r2SCAN run on Mo1 S2 Se2 Sn1, 2D form finished: work function = 5.5 eV
PET-OMat-S (machine-learned potential) run on tetragonal Ag4 As1 Sb1 (P4mm), uniaxially strained by +3% along [100] finished: volume = 21 Å³/atom
LDA run on rhombohedral Ge5 N8 Si1 (R-3m), uniaxially strained by -3.6% along [1-100] finished: volume = 9 Å³/atom
rigid-ion Morse (force field) run on trigonal Mg1 O2 Zn1 (P3m1), uniaxially strained by -0.8% along [11-20] finished: volume = 12 Å³/atom
rVV10 run on hexagonal Nb1 Se8 W3 (P-6m2) finished: density of states within about 0.4 eV of the Fermi level = 0.258 states/eV per atom, shear modulus (Hill average) = 30.20 GPa, Young's modulus (Hill average) = 75.56 GPa, elastic constant C11 = 162.6 GPa, elastic constant C12 = 41.41 GPa, elastic constant C13 = 13.95 GPa
PBE+D3(BJ) run on TaMoS3Te (P3m1) finished: lattice constant a = 3.224 Å, lattice constant c = 12.70 Å, density = 7.272 g/cm³, mean distance to the nearest neighbour = 2.499 Å
PBEsol run on monoclinic Ce3 O8 Zr1 (C2/m), (100)-plane biaxial strain: +1.5% finished: lattice constant a = 12.23 Å, lattice constant b = 3.829 Å, lattice constant c = 6.610 Å, density = 6.974 g/cm³, mean distance to the nearest neighbour = 2.241 Å, shortest distance from O to its first shell of neighbours = 2.187 Å
PBE run on monoclinic N4 Ti3 Zr1 (C2/m), uniaxially strained by -0.75% along [001] finished: density of states within about 0.2 eV of the Fermi level = 0.422 states/eV per atom, energy relative to the unstrained cell = 0.683 meV/atom, uniaxial stress, positive in tension = -2.738 GPa
PBE run on tetragonal La1 Mn1 Zn2 (P4/mmm), ε_biax = -2.25% in the (001) plane, all other strains zero finished: density of states within about 0.2 eV of the Fermi level = 0.725 states/eV per atom, mean Fermi velocity = 3.932 10⁵ m/s, spin polarisation near the Fermi level = -6.78 %, largest spin moment on one atom = 3.229 μB
PBE run on trigonal Li1 Na1 Ni4 O6 (P-3m1) finished: density = 5.347 g/cm³, mean distance to the nearest neighbour = 2.043 Å, lattice constant a = 2.950 Å, lattice constant c = 14.86 Å, mean distance from the Ni site to its 6 nearest neighbours = 2.044 Å
PET-MAD-S 1.6 (machine-learned potential) run on tetragonal Ag2 B1 (P4_2/mnm) finished: shear modulus (Hill average) = 11.37 GPa, Young's modulus (Hill average) = 32.43 GPa
PBEsol run on monoclinic Al1 In3 N4 (C2/m), uniaxially strained by +2% along [001] finished: energy relative to the unstrained cell = 2.881 meV/atom, uniaxial stress, positive in tension = 3.998 GPa
PBEsol run on hexagonal Al1 N6 Y5 (P-6m2) finished: volume = 16 Å³/atom
PBE run on hexagonal B4 Ta1 W1 (P-6m2) finished: density = 11.85 g/cm³, mean distance to the nearest neighbour = 1.950 Å, lattice constant a = 3.036 Å, lattice constant c = 14.34 Å, mean distance from the Ta site to its 10 nearest neighbours = 2.412 Å
r2SCAN run on monoclinic Mo1 Si4 Zr1 (P2), (010)-plane biaxial strain: +1.6% finished: density of states within about 0.4 eV of the Fermi level = 0.260 states/eV per atom, energy relative to the unstrained cell = 8.365 meV/atom, mean in-plane stress, positive in tension = 5.466 GPa
r2SCAN run on tetragonal C1 I4 Zn4 (I4/mmm) finished: density = 6.270 g/cm³, mean distance to the nearest neighbour = 2.634 Å, lattice constant a = 5.048 Å, lattice constant c = 16.24 Å, mean distance from the Zn site to its first shell of neighbours = 2.366 Å
PBE run on TiSi (Cmmm) finished: density of states within about 0.2 eV of the Fermi level = 0.581 states/eV per atom
r2SCAN+D3(BJ)-ATM run on orthorhombic Al1 B3 N4 (Imm2), at 4 gigapascals finished: volume = 9 Å³/atom
MS2 run on orthorhombic Au1 Pb4 (Ccce), relaxed from Aea2 finished: density of states within about 0.2 eV of the Fermi level = 0.477 states/eV per atom, energy relative to the Ccce structure = 0.000 meV/atom
PBE run on orthorhombic O3 Ti1 Zn1 (Pna2_1), (001)-plane biaxial strain: +1.5% finished: lowest optical phonon at the zone centre (negative if imaginary) = 67.64 cm⁻¹
PBEsol run on ZrTiO4 (Pnc2) finished: lowest optical phonon at the zone centre (negative if imaginary) = 101.9 cm⁻¹, mean electronic relative permittivity = 6.059, long-wavelength refractive index (mean over directions) = 2.462; vs lab value: ZrTiO4 (Pbcn): refractive index = 2.2 (film, at 500 nm)
LDA run on trigonal Ge5 Si7 (P3m1), uniaxially strained by +2% along [1-100] finished: calculated band gap = 0.0 eV
PBE run on tetragonal Cu2 Hf1 Si4 Zr1 (P4mm), (001)-plane biaxial strain: -1% finished: volume = 15 Å³/atom
SevenNet-l3i5 (machine-learned potential) run on tetragonal Al2 Co1 Cu1 (P4/mmm), at 4 gigapascals (remark: doubtful: it relaxed to a cell whose proportions differ from the given one's by over 8%; without LO-TO splitting) finished: top optical phonon = 339 cm-1
PBE run on cubic B6 Co20 V3 (Fm-3m) finished: net moment = 0.4 μB/atom
HSE06 run on monoclinic K1 Lu2 Rb1 S4 (C2/m) finished: calculated band gap = 3.3 eV
optB88-vdW run on cubic P2 Zn3 (Pn-3m) finished: calculated band gap = 0.0 eV; vs lab value: P2 Zn3 (tetragonal, P42/nmc): band gap = 1.5 eV (direct)
PET-MAD-S 1.6 (machine-learned potential) run on tetragonal Mo1 S6 W1 (P4mm) (remark: doubtful: it relaxed to a cell whose proportions differ from the given one's by over 8%) finished: bulk modulus = 44 GPa
optB88-vdW run on orthorhombic Mn1 Ni1 (Amm2), +3% strain along the [010] axis, no transverse cell relaxation finished: calculated band gap = 0.0 eV; vs lab value: unstrained Mn1 Ni1 (L1_0, P4/mmm): band gap = 0 eV (a metal, no gap)
r2SCAN run on orthorhombic Ba1 Te6 Zr1 (Amm2) finished: density of states within about 0.2 eV of the Fermi level = 0.357 states/eV per atom
HSE06 run on Ca3BPO3 (P63/mmc) finished: calculated smallest direct gap = 3.399 eV
PET-OMAD-S (machine-learned potential) run on LaY3N4 (Cmmm), -1% biaxial strain in the (001) plane finished: volume = 15 Å³/atom